DFT results

1. hexagonal Ir3V (P63/mmc), (0001)-oriented surface, 6.5 Å thick: r2SCAN workfunction 5.4 eV
2. rhombohedral NiPd3Sb8 (R-3), (0001)-oriented surface, 11.1 Å thick: PBEsol workfunction 4.4 eV
3. orthorhombic SnTi3, (010)-oriented surface, 5.2 Å thick: r²SCAN+D3(BJ) workfunction 4.3 eV
4. GaIr2CaSi, slab cut parallel to the (100) plane, approximately 8 Å thick, indexed in the ordered unit cell, with Eu on the outermost Ca sites: HSE06 workfunction 4.1 eV
5. orthorhombic GaZn2Hf2 (Cmmm), (110)-oriented surface, 12.0 Å thick: HSE12+SOC workfunction 3.8 eV
6. tetragonal Al2Ga2Ca (P4/nmm), (100)-oriented surface, 8.6 Å thick: r2SCAN workfunction 4.0 eV
7. hexagonal Sn3Pd2 (P63/mmc), (0001)-oriented surface, 6.5 Å thick: mBEEF (remark: doubtful) workfunction 4.0 eV
8. monoclinic SnPb4S5 (C2/m), (010)-oriented surface, 6.2 Å thick: PBEsol workfunction 3.9 eV
9. ZnNi2Sc2, slab cut parallel to the (010) plane, approximately 8 Å thick, indexed in the ordered unit cell, with Ir on the outermost Ni sites: r2SCAN workfunction 3.9 eV
10. tetragonal Ir4LaB4 (P42/n), (001)-oriented surface, 7.9 Å thick: r2SCAN workfunction 4.3 eV
11. tetragonal InZr2Mg (I4/mmm), (100)-oriented surface, 6.5 Å thick: r2SCAN workfunction 3.8 eV
12. ZrTiN (Pmn21), (100) surface, 7.9 Å film: LDA (remark: doubtful) workfunction 2.7 eV
13. RhPdNiAl (F-43m), (110) surface, 8.4 Å film: r2SCAN (remark: doubtful) workfunction 4.7 eV
14. Y3CoTe (P21/m), (110) surface, 3.5 Å film: LDA workfunction 3.0 eV
15. tetragonal ScSrAs (I4/mmm), (100)-oriented surface, 6.6 Å thick: r2SCAN workfunction 3.0 eV
16. AgMgBa, slab cut parallel to the (001) plane, ~9 Å thick, indexed on the ordered crystal's axes: PBEsol workfunction 2.3 eV
17. tetragonal PdPt8 (I4/mmm), (110)-oriented surface, 5.9 Å thick: PBEsol workfunction 5.8 eV
18. hexagonal Al2GaLa2Ge (P-6m2), (11-20)-oriented surface, 8.6 Å thick: optB88-vdW workfunction 3.6 eV
19. orthorhombic In4NiCa (Cmcm), (110)-oriented surface, 8.5 Å thick: r2SCAN workfunction 3.7 eV
20. BaRuP (P4/nmm), (101) surface, 3.7 Å film: r2SCAN workfunction 3.5 eV
21. Fe8N, slab cut parallel to the (101) plane, approx. thickness 8 Å, Mn instead of the outermost Fe: HSE06 (remark: doubtful) workfunction 4.3 eV
22. InMg2N, slab cut parallel to the (11-20) plane, approximately 8 Å thick, indexed in the ordered unit cell, with Tl on the outermost In sites: HSE06 workfunction 3.6 eV
23. Ti2FeIn (P4/mmm), (110) surface, 4.1 Å film: LDA workfunction 4.5 eV
24. orthorhombic CoTa5 (Cmmm), (010)-oriented surface, 19.9 Å thick: PBEsol workfunction 4.7 eV